First-principles data

D022 vanadium trialuminide in I4/mmm (biaxially strained by +1.2% in the (001) plane) was studied in DFT-r2SCAN, where its volume equals 14.7 Å3/atom.
IrPdNi2Si2Ge2 in Pm (biaxially strained by +1.5% in the (001) plane) was studied in DFT-r2SCAN, where its D(E) averaged from about 0.2 eV below to about 0.2 eV above EF equals 0.293 states/eV per atom, its elastic strain energy equals 5.290 meV per atom and its mean in-plane stress σ∥ (positive = tensile) equals 3.923 GPa.
IrTe2 (iridium ditelluride) in P-3m1 was studied in DFT (LDA) (remark: doubtful: it includes the strain energy of another functional's geometry), where its enthalpy of formation equals -0.13 eV per atom.
Sr2TiHfO6 in P4/mmm was studied in DFT-PBEsol (remark: doubtful), where its conduction-band effective mass equals 0.64 mₑ.
Within SevenNet-0 (machine-learned potential), CaSrSn2O6 in P4/mmm is found to have an elastic tensor component C44 of 66.59 GPa, a Poisson's ratio (Voigt–Reuss–Hill average) of 0.268, a polycrystalline longitudinal elastic wave velocity vl of 6.649 km/s, an isotropic aggregate VS of 3.745 km/s and a θD^el of 518.8 K.
Cd7S6Se in R3m was studied in PET-OMAD-S (machine-learned potential), where its min. optical phonon freq. at Γ (imag. as negative) equals 20.41 cm^-1.
CoPt2NiAl4 in I4mm (biaxially strained by -1% in the (001) plane) was studied in DFT-PBEsol, where its ε⊥ (normal to the (001) plane) equals 1.546 %.
Within PBE+U, Ba2LaMn3O7 in Pmmm is found to have an enthalpy of formation of -2.67 eV per atom.
GeSi2N4 in Pm (biaxially strained by -3% in the (100) plane, cell otherwise fixed) was studied in DFT-PBEsol, where its harmonic mean of the directional hole effective masses equals 1.288 mₑ, its elastic strain energy equals 34.85 meV per atom and its mean in-plane stress σ∥ (positive = tensile) equals -17.75 GPa.
Within TPSS, TiTaSiGe in Pmmm (biaxially strained by +2% in the (001) plane) is found to have a D(E) averaged from about 0.2 eV below to about 0.2 eV above EF of 0.480 states/eV per atom.
zinc-blende AlP in F-43m was studied in PBE+D3(BJ), where its bulk modulus B equals 89 GPa. Experiment gives it a bulk modulus of 95 GPa.
B2 RuZr was studied in DFT-PBEsol, where its D(E) averaged from about 0.2 eV below to about 0.2 eV above EF equals 0.307 states/eV per atom, its Fermi-surface average of vF equals 6.941 10⁵ m/s and its Tm equals 2298 K. As measured, RuZr (Pm-3m) has a melting point of 2100 °C (CsCl type).